Simulation summary

According to LAK on r2SCAN geometries, an O atom (bonded to 3 Ga at 1.85 to 1.91 Å) in amorphous InGaZnO4 (defect-free, quenched sample 1) (remark: such values missed their lab check; a learned potential made the glass) has a ¹⁷O NMR quadrupolar coupling parameter C_Q of 5.06 MHz.
At the r2SCAN+rVV10 level, a free-standing (001) slab of monoclinic (P21/c) Hf0.5Zr0.5O2 with 6 cation layers (interleaved Hf and Zr planes, top and bottom surfaces each with 1 HF adsorbed per 27 Å² cell) (remark: not checked against measurements) shows a specific surface energy (mean of both faces, relative to the crystal and free HF at 0 K) of 0.30 J/m², an energy with respect to the bulk monoclinic (P21/c) phase and isolated HF at 0 K of 84.9 meV per cation, an E(parent bulk) − E(monoclinic P21/c bulk) of 0.4 meV per cation and an adsorption energy per HF relative to the bare film (negative if favorable) of -2.688 eV.